First-principles data

Fe₂O₅Te in P2₁/c, No. 14; r2SCAN+U; root-mean-square displacement of oxygen atoms along a at 298 K 0.081 Å; root-mean-square displacement of oxygen atoms along b at 298 K 0.084 Å; u_rms,∥c(O, 298 K) 0.084 Å
Sm2NiMnO6 in P21/c; r2SCAN+U; root-mean-square displacement of samarium atoms along a at 298 K 0.067 Å; root-mean-square displacement of samarium atoms along b at 298 K 0.065 Å; u_rms,∥c(Sm, 298 K) 0.065 Å; root-mean-square displacement of nickel atoms along a at 298 K 0.061 Å; root-mean-square displacement of nickel atoms along b at 298 K 0.061 Å; u_rms,∥c(Ni, 298 K) 0.059 Å